Computed values

We ran r²SCAN on Ga2LaYO6 (R32, No. 155) (remark: doubtful: the cell and its end members may not have kept one structure) and found that its GaLaO3–GaYO3 mixing energy (R-3c endmembers as reference) is 12.51 meV per atom.